Simulation summary

Zn2InYSi2N6 (P1, no. 1) by PET-OMat-S (machine-learned potential) -> compression modulus 154 GPa
YScTa2O8 (P2) by GGA-PBEsol -> compression modulus 133 GPa
rock-salt NaBr (Fm-3m) by r²SCAN -> compression modulus 23 GPa [experimental value: bulk modulus 20.3 GPa (piston volume)]
AlInAsSb (Pm, no. 6) by GGA-PBE -> compression modulus 48 GPa